DFT results

## gaseous LaCl3(PMe3), name: trichloro(trimethylphosphine)lanthanum
ωB97M-V//ωB97X-D3(BJ) results
lanthanum 5d content of the orbital containing the added electron in the relaxed negative ion: 52 %
lanthanum 6s content of the orbital containing the added electron in the relaxed negative ion: 27 %
portion of the geometry-optimised anion's extra-electron orbital falling outside the shells occupied in the free atoms: 13 %
RMS radius of the excess-electron orbital in the relaxed anion: 2.4 Å